DFT-HSE06 predicts that AgIF<sub>6</sub> (Fm-3m) has a calculated direct band gap of 4.111 eV.
DFT-PBEsol predicts that AgZr<sub>6</sub>Sn (P-6m2) has a single-crystal elastic constant C33 of 184.1 GPa, a single-crystal elastic constant C44 of 35.83 GPa, a VRH Poisson's ratio of 0.344, a polycrystalline longitudinal sound velocity of 4.584 km s⁻¹, a polycrystalline shear wave velocity of 2.234 km s⁻¹ and a Debye characteristic temperature from elastic data of 270.5 K.
r2SCAN+D4 predicts that β-GaN has an ε(0) of 9.8. Measurements on it find a static permittivity of 9.4 (zincblende, 300 K).
DFT-PBEsol predicts that WRuCoNi (Pmmm) (+2% biaxial strain in the (001) plane) has a net magnetization of 0.16 μB per atom.
HSE12 predicts that Ruddlesden–Popper Ba<sub>3</sub>Hf<sub>2</sub>S<sub>7</sub> (I4/mmm) has a calculated bandgap of 1.81 eV.
DFT-HSE06 predicts that PtNiAl<sub>2</sub> (I-4m2) has a calculated bandgap of 0.00 eV.
evGW@r2SCAN gives GeS<sub>2</sub> (I-42d) (P = 4 GPa) a calculated direct band gap of 3.987 eV.
DFT-PBEsol predicts that BaNiSn<sub>2</sub> (R-3m) has a formation energy of -0.51 eV per atom.
PET-OMAD-S (machine-learned potential) gives LaAuGa2 (R-3m) a compression modulus of 77 GPa.
r2SCAN+rVV10 predicts that GeGa<sub>4</sub>STe<sub>6</sub> (P-3m1) has a ρ<sub>calc</sub> of 6.097 g cm⁻³, a mean NN distance of 2.739 Å, a unit-cell edge length a of 3.974 Å, a c lattice constant of 22.89 Å and a ⟨d<sub>NN</sub>⟩ (Ga site, 6-fold coordination) of 2.800 Å.
DFT-HSE06 predicts that Au<sub>2</sub>In<sub>2</sub>Sb (P-3m1) (uniaxial strain ε = -4.5% along [11-20]) (remark: without LO-TO splitting) has an ω<sub>max</sub>(Γ) of 142 cm⁻¹.
revTPSS predicts that MnZn<sub>2</sub>CoSe<sub>4</sub> (P-42m) has a net magnetization of 1.00 μB per atom.
DFT-PBEsol gives K2AuAgS2 (C2/m) a formation energy of -0.66 eV per atom.
MACE-MPA-0 (machine-learned potential) gives YCuAu<sub>2</sub> (I4/mmm) (remark: without LO-TO splitting) an ω<sub>max</sub>(Γ) of 157 cm⁻¹.
PET-MAD-S 1.6 (machine-learned potential) gives BeCu<sub>2</sub>SiS<sub>4</sub> (I-42m) ((100) biaxial strain, ε = +3%) an E<sub>strain</sub> of 10.41 meV per atom and a ⟨σ<sub>∥</sub>⟩ (tension positive) of 3.301 GPa.
DFT (LDA) gives Ti2NAs (P63/mmc) a V/N of 12.3 Å³ per atom.